Simulation summary

1. AcH2 (Fm-3m): r2SCAN volume 17.3 Å³/atom
2. MgMnB2O5 (P-1): r2SCAN+U volume 9.9 Å³/atom
3. Sr8MnGe (P63/mmc, hexagonal): r2SCAN volume 48.6 Å³/atom
4. InGaSe3 (R3m): r2SCAN+rVV10 volume 25.4 Å³/atom